Computed values

DFT (PBEsol) run on Rh2MnSc (space group No. 225), Au-on-Rh substitution, 1-in-16 replacement (remark: doubtful) finished: total spin moment per cell = 36.06 Bohr magnetons
HSE06 hybrid DFT run on PZO (space group No. 14), (001) surface plane, slab thickness = 11.3 Å finished: theoretical Eg^dir = 4.240 eV
HSE06 hybrid DFT run on Sn2Cu2As3Sb (space group No. 5) (remark: doubtful: it includes the strain energy of another functional's geometry) finished: formation energy from the elements = 0.01 eV per atom
DFT (PBEsol) run on sodium peroxide (space group No. 71), (010) surface plane, slab thickness = 19.4 Å finished: theoretical Eg^dir = 1.494 eV
HSEsol run on ZnCaAsCl, Te-on-Cl substitution in a sheet, 1-in-8 replacement (remark: doubtful) finished: total spin moment per cell = 0.000 Bohr magnetons, maximum spin magnetic moment on a single atom = 0.000 Bohr magnetons
r2SCAN meta-GGA run on SnCr4S8 (space group No. 216), (001) surface plane, slab thickness = 10.0 Å finished: surface formation energy = 0.34 J/m2
HSE06 hybrid DFT run on SrHOCl (space group P63mc), (11-20) surface, 10.3 Å film finished: E_vac − E_CBM = 1.24 eV
r2SCAN meta-GGA run on Ta6Ru5Rh (space group C2/m) finished: atomic volume = 15.7 A^3/atom